Calculated properties

At the DFT (r2SCAN) level, BaRuAuP in No. 129 shows an orbital-resolved DOS at E$_F$ for Ba 5d (eV⁻¹ per Ba atom) of 0.40, an orbital-resolved DOS at E$_F$ for Ru 4d (eV⁻¹ per Ru atom) of 0.42, an orbital-resolved DOS at E$_F$ for Au 5d (eV⁻¹ per Au atom) of 0.048 and an orbital-resolved DOS at E$_F$ for P 3p (eV⁻¹ per P atom) of 0.16.